Simulation summary

With r²SCAN, we obtain for tetragonal cobalt(II) sulfide (#129) an E_compound − E_competing phases of 146 meV/atom.